Simulation summary

cubic cobalt (Fm-3m); CHGNet 0.3.0 (machine-learned potential); K0: 121 GPa; vs lab value: bulk modulus = 187 GPa (fcc)
cubic PbGe (F-43m); PET-OMat-S (machine-learned potential); K0: 32 GPa
triclinic ordered Cs0.5Rb0.5LuSe2 (P-1), P-1 configuration; SevenNet-l3i5 (machine-learned potential); K0: 35 GPa
rhombohedral InSc5N6 (R32); PBE; K0: 155 GPa
orthorhombic ordered CaMg1.75Zn0.25 (Amm2); MACE-MPA-0 (machine-learned potential); K0: 31 GPa
cubic LaYAl2O6 (Fm-3m); MACE-MPA-0 (machine-learned potential); K0: 197 GPa
W2Se3Te (Imm2); PET-MAD-S 1.6+D3(BJ) (machine-learned potential); K0: 42 GPa
hexagonal Ba3SeTe2 (P-6m2); PBEsol; K0: 34 GPa
GeSiO4 (I-4); MACE-MPA-0+D3(BJ) (machine-learned potential); K0: 26 GPa
thortveitite (scandium disilicate); CHGNet 0.3.0 (machine-learned potential); K0: 144 GPa
hexagonal V3Ti2Ge3 (P6_3/mcm); PET-OMat-S (machine-learned potential); K0: 138 GPa
Ruddlesden-Popper Ba2ZrO4; PET-MAD-S 1.6 (machine-learned potential); K0: 111 GPa
orthorhombic ordered HgSe0.2Te0.8 (Imm2); Stillinger-Weber (force field); K0: 44 GPa
cubic cesium hexachlorotellurate (Fm-3m); MACE-MPA-0 (machine-learned potential); K0: 8 GPa
antiperovskite Sr3NBi; PBE+D3(BJ); K0: 45 GPa
SiSn (P-3m1); GFN1-xTB (tight binding); K0: 56 GPa
orthorhombic ordered AlP0.6As0.4 (Imm2); PET-OMAD-S+D3(BJ) (machine-learned potential); K0: 81 GPa
tetragonal Ag3Ni3Sn2 (P4mm); SevenNet-0 (machine-learned potential); K0: 97 GPa
L12 Pt3Ga, with the lattice vectors of Pt3Al; PBEsol; K0: 268 GPa
Cd2ZnN2 (I4/mmm); PBEsol; K0: 111 GPa
hexagonal SrTiGa4 (P6/mmm); PET-OMat-S (machine-learned potential); K0: 57 GPa
trigonal MgHg5S6 (P3m1); PET-OMat-S (machine-learned potential); K0: 50 GPa
alpha-lead(IV) oxide; r2SCAN; K0: 124 GPa; vs lab value: bulk modulus = 141 GPa (II)
Zn2HgTe3 (Imm2); Stillinger-Weber (force field); K0: 48 GPa